DFT results

We ran r²SCAN on HSE06 geometries on a nearest-neighbor H_i–V_O pair in zircon (ZrSiO4) (charge 0, spin 1/2, about Cs symmetry, nucleus: Zr with 7 O at 2.14 to 2.29 Å, with the most spin) (remark: not checked against measurements; this charge is never the stable one) and found that its quadrupolar coupling constant of ⁹¹Zr is 13.5 MHz.
We ran DD-PBE0 on HSE06 geometries on Au_Zr in monoclinic zirconia (charge +2, spin 1/2, about C1 symmetry, nucleus: Zr with 7 O at 2.03 to 2.28 Å, 2.17 Å from the atom with the most spin) and found that its quadrupolar coupling constant of ⁹¹Zr is -22.2 MHz and its net unpaired spin inside the atomic Voronoi polyhedron is -0.013 electrons.
We ran DD-PBE0 on HSE06 geometries on a nearest-neighbor V_O–Y_Hf pair in ordered Hf0.5Zr0.5O2 (No. 7) (polar orthorhombic phase, Hf and Zr in alternate (001) planes, charge 0, spin 1/2, on the O site with 2 Hf and 1 Zr at a mean 2.11 Å, about C1 symmetry, nucleus: Zr with 7 O at 2.04 to 2.28 Å, 3.54 Å from the atom with the most spin) and found that its quadrupolar coupling constant of ⁹¹Zr is 22.4 MHz and its net unpaired spin inside the atomic Voronoi polyhedron is 0.006 electrons.
When a nearest-neighbor Zr_Y–Ca_Y pair in cubic yttrium oxide (charge +1, spin 1/2, on the Y site with 6 O at a mean 2.28 Å and the Y site with 6 O at a mean 2.28 Å, about C1 symmetry, nucleus: Zr with 6 O at 2.07 to 2.22 Å, part of the defect, 5.59 Å from the atom with the most spin) is calculated with r²SCAN on HSE06 geometries, the quadrupolar coupling constant of ⁹¹Zr is 26.1 MHz and the net unpaired spin inside the atomic Voronoi polyhedron is 0.000 electrons.
When a nearest-neighbor O_i–Zr_Hf pair in ferroelectric orthorhombic hafnium oxide (charge -1, spin 1/2, about C1 symmetry, nucleus: Zr with 8 O at 2.05 to 2.32 Å, part of the defect, 4.3 Å from the atom with the most spin) is calculated with PBEsol on HSE06 geometries (remark: this charge is never the stable one; the electron may be partly the host's own), the quadrupolar coupling constant of ⁹¹Zr is -19.9 MHz and the net unpaired spin inside the atomic Voronoi polyhedron is 0.026 electrons.
We ran HSE06 on a nearest-neighbor Zr_La–Al_La pair in A-type lanthanum oxide (charge 0, spin 1/2, about Cs symmetry, nucleus: Zr with 5 O at 2.05 to 2.34 Å and 1 Al at 3.12 Å, part of the defect and with the most spin) (remark: not checked against measurements; this charge is never the stable one) and found that its quadrupolar coupling constant of ⁹¹Zr is -71.9 MHz and its η_EFG is 0.26.